* boron nitride (BN) [F-43m], S_N–V_B pair, charge +1, spin 1/2, about Cs symmetry, nucleus: B with 3 N at 1.53 to 1.55 Å and 1 S at 1.88 Å, 3.1 Å from the atom with the most spin, mean of 2 alike: DD-PBE0 on HSE06 geometries (remark: may be spin-contaminated) isotropic hyperfine parameter a for ¹¹B 12.4 MHz, b(¹¹B) (A∥ = a + 2b) 4.45 MHz, ¹¹B quadrupolar coupling constant C_Q 1.16 MHz, net spin within the atom's Voronoi cell 0.047 electrons